Calculated properties

Measurements on unstrained BeS (F-43m) find a band gap of 5.5 eV. Within M06-SX, zinc-blende BeS (under uniaxial strain of +1% in the [001] direction) is found to have a calculated bandgap energy of 4.2 eV. tetragonal Hg4SSeTe2 in I-42m, #121 was studied in SCAN, where its calculated bandgap energy equals 0.0 eV. In experiments on unstrained ZnIn2Se4 (defect chalcopyrite, I-4), the band gap is 1.82 eV (298 K). tetragonal ZnIn2Se4 in P-42m, #111 (-1% biaxial strain parallel to (001)) was studied in HSE06 hybrid DFT, where its calculated bandgap energy equals 1.9 eV. Within HSE06 hybrid DFT, orthorhombic Cu2Ag3 in Immm, #71 is found to have a calculated bandgap energy of 0.0 eV. monoclinic InGa2AlN2As2 in Pm, #6 was studied in DFT-LDA, where its calculated bandgap energy equals 0.0 eV. Within HSE06 hybrid DFT, LaInAlSn in Pmmm is found to have a calculated bandgap energy of 0.0 eV. cubic RhSbS in P2_13, #198 was studied in DD-r²SCANH, where its calculated bandgap energy equals 1.4 eV. MnPb in P213 was studied in HISS, where its calculated bandgap energy equals 0.0 eV. Within HSE06 hybrid DFT, rhombohedral Ca2BiTaO6 in R-3, #148 is found to have a calculated bandgap energy of 3.4 eV. Within DSH, cubic K2NaIrH6 in Fm-3m, #225 (+1.6% biaxial strain parallel to (110)) is found to have a calculated bandgap energy of 5.8 eV. InAl3SbAs3 in Pm (on the lattice of InGa3SbAs3) was studied in HISS, where its calculated bandgap energy equals 1.8 eV. Within HSE06 hybrid DFT, monoclinic CrAs2 in C2/m, #12 (under uniaxial strain of +1.5% in the [001] direction) is found to have a calculated bandgap energy of 0.0 eV.